At the DFT-HSE06 level, TlAsF4 (space group C2) shows a calculated energy band gap of 5.69 eV.